DFT results

formula & space group & theory & result \\
\hline
ordered BaPt2In0.5Ga1.5 & P-4m2 & r²SCAN & N_5d(EF) of Ba in states/(eV·Ba atom) 0.42; N_5d(EF) of Pt in states/(eV·Pt atom) 0.30; N_5s(EF) of In in states/(eV·In atom) 0.076; N_5p(EF) of In in states/(eV·In atom) 0.60; N_4s(EF) of Ga in states/(eV·Ga atom) 0.094; N_4p(EF) of Ga in states/(eV·Ga atom) 0.44 \\
Ba2Sr7Ca3 & P2/m & r²SCAN & N_5d(EF) of Ba in states/(eV·Ba atom) 0.69; N_4d(EF) of Sr in states/(eV·Sr atom) 0.50; N_3d(EF) of Ca in states/(eV·Ca atom) 0.37 \\
Zr2CoPdCu2In2 & P-4m2 & r²SCAN & N_4d(EF) of Zr in states/(eV·Zr atom) 0.60; N_3d(EF) of Co in states/(eV·Co atom) 0.39; N_4d(EF) of Pd in states/(eV·Pd atom) 0.089; N_3d(EF) of Cu in states/(eV·Cu atom) 0.12; N_5s(EF) of In in states/(eV·In atom) 0.010; N_5p(EF) of In in states/(eV·In atom) 0.20 \\
MgIn2As2 & P63/mmc & r²SCAN & N_5s(EF) of In in states/(eV·In atom) 0.036; N_5p(EF) of In in states/(eV·In atom) 0.026; N_4s(EF) of As in states/(eV·As atom) 0.006; N_4p(EF) of As in states/(eV·As atom) 0.086 \\
Y6C3Cl5 & C2/m & r²SCAN & N_4d(EF) of Y in states/(eV·Y atom) 0.34; N_2p(EF) of C in states/(eV·C atom) 0.034; N_3p(EF) of Cl in states/(eV·Cl atom) 0.014 \\
Ba2Au5In3 & P-4m2 & r²SCAN & N_5d(EF) of Ba in states/(eV·Ba atom) 0.32; N_5d(EF) of Au in states/(eV·Au atom) 0.061; N_5s(EF) of In in states/(eV·In atom) 0.057; N_5p(EF) of In in states/(eV·In atom) 0.48 \\
CaIrPtAl2 & P4/nmm & r²SCAN & N_3d(EF) of Ca in states/(eV·Ca atom) 0.25; N_5d(EF) of Ir in states/(eV·Ir atom) 0.25; N_5d(EF) of Pt in states/(eV·Pt atom) 0.19; N_3p(EF) of Al in states/(eV·Al atom) 0.39 \\
ordered LaNi2Sn1.5Ge0.5 & P-4m2 & r²SCAN & N_4p(EF) of Ge in states/(eV·Ge atom) 0.27 \\